Compound, System, Method, Remark, Result
"thermally activated (plasma-free) ALD of CoAl on CoAl(110) exposing both Al and Co, half-cycles in the order Co(CO)3(NO), AlH(CH3)2", "doses: 10 Pa for 2 s then 100 Pa for 10 s, with 5 s purges", a mean-field microkinetic model on rev-vdW-DF2 (worse than guessing on published processes), "this model missed its lab check; growth from the precursor alone may be false; the model has no sink for the precursor's carbon, so any that stays limits growth; saturation is unsure, as dense layers rebuild the surface; the cycles deposit an excess of the co-reactant's metal, off the film's composition, with solid C favoured; the amount may depend on the film's assumed reach; the co-reactant alone keeps depositing its own metal", net Al growth per cycle (300 °C) 70 atoms/nm²; net Co growth per cycle (300 °C) 11 atoms/nm²
thermal ALD of RuAl on Al-terminated RuAl(100) using Ru(acac)3 followed by Al(C2H5)3, "doses: 10 Pa for 2 s then 100 Pa for 10 s, with 5 s purges, acac: acetylacetonate", a mean-field microkinetic model on RPBE//rev-vdW-DF2 (worse than guessing on published processes), "this model missed its lab check; the model has no sink for the precursor's carbon, so any that stays limits growth; saturation is unsure, as dense layers rebuild the surface; no growth of RuAl; that may be false, as this functional puts deposition too far uphill; not yet steady", net Al growth per cycle (400 °C) 0.0092 atoms/nm²; net Ru growth per cycle (400 °C) 0.00 atoms/nm²
"thermal ALD of Al3Ti on Al-terminated Al3Ti(110) from Ti(N(CH3)2)3Cp, then AlH(CH3)2", "doses: 10 Pa for 2 s then 100 Pa for 10 s, with 5 s purges", a mean-field microkinetic model on r²SCAN+rVV10//rev-vdW-DF2 (worse than guessing on published processes), "this model missed its lab check; the model has no sink for the precursor's carbon, so any that stays limits growth; the cycles deposit an excess of the co-reactant's metal, with solid AlN favoured; the co-reactant alone keeps depositing its own metal", net Al growth per cycle (200 °C) 53 atoms/nm²; net Ti growth per cycle (200 °C) 0.00 atoms/nm²; net Al growth per cycle (300 °C) 10000 atoms/nm²; net Ti growth per cycle (300 °C) 0.00 atoms/nm²; net Al growth per cycle (400 °C) 52000 atoms/nm²; net Ti growth per cycle (400 °C) 0.013 atoms/nm²
"thermal ALD of RhAl on Al/Rh-terminated RhAl(110) from Rh(acac)3, then Al(N(CH3)2)3, then H2", "doses: 10 Pa for 2 s then 100 Pa for 10 s then 100 Pa for 10 s, with 5 s purges, acac: acetylacetonate", a mean-field microkinetic model on rev-vdW-DF2 (worse than guessing on published processes), "this model missed its lab check; the model has no sink for the precursor's carbon, so any that stays limits growth; self-limited growth, off the film's composition, with solid Al2O3 favoured", net Al growth per cycle (400 °C) 10 atoms/nm²; net Rh growth per cycle (400 °C) 0.17 atoms/nm²